First-principles data

MnFeAs (space group P-62m), -1% equibiaxial strain in (0001) | PBEsol | density of states within about 0.2 eV of the Fermi energy: 0.535 states/eV per atom | near-EF spin polarization: -63.15 % | largest single-site spin moment (m_max): 2.965 μB [expt.: unstrained MnFeAs (tetragonal, P4/nmm): ordered moment = 3.6 μB (for Mn, 290 K)]
Ba2ScSbS6 (space group Fm-3m) | PBEsol (remark: doubtful: it includes the strain energy of another functional's geometry) | formation energy per atom: -1.32 eV per atom
Nb4As2O (space group P-6m2) | MACE-MPA-0 (machine-learned potential) | bulk modulus B0: 133 GPa
Pd2Au3 (space group P4/mmm) | PBE | calculated band gap: 0.00 eV
WMo3Te8 (space group Imm2), -1% equibiaxial strain in (010) | PBE (remark: doubtful) | average electron effective mass: 0.45 mₑ
CuCrS2 (space group R-3m) | PET-OMat-S (machine-learned potential) | bulk modulus B0: 76 GPa
Cu2Cd3P10 (space group R3m), uniaxially strained by -0.5% along [1-100] | PBEsol (remark: doubtful) | average electron effective mass: 0.23 mₑ
CeCu2SiGe (space group I4mm), -1.6% biaxial strain in the (100) plane | PBEsol (remark: doubtful) | density of states within about 0.2 eV of the Fermi energy: 0.969 states/eV per atom | strain energy: 6.188 meV atom⁻¹